Calculated properties

Crystal; Space group; Case; Method; Remark; Result
Ca4Al6O13; I-43m; Na substituting for Al, 1 in 12; PBEsol; -; "avg. dopant–NN distance (4 neighbors) 2.239 Å; relative change in volume per atom -2.115 %"
orthorhombic N₄Ti₆VZr; Amm2; neutral vacant Ti site (Va(Ti)) (site 2 of 3), 24-atom cell; AM05; -; mean density of states in a window of roughly ±0.4 eV centred on EF 0.607 states/eV per atom
Li2MgZnN2; R3m; -; SCAN+rVV10; -; electron effective mass m* 0.21 m_0
orthorhombic Ba₂Ga₄Pd₃Sn; C222; Zn incorporated on the Ga sublattice (Zn(Ga)) (site 1 of 3), 1 in 12; r²SCAN+SOC; doubtful: it includes the strain energy of another functional's geometry; substitutional energy 0.28 eV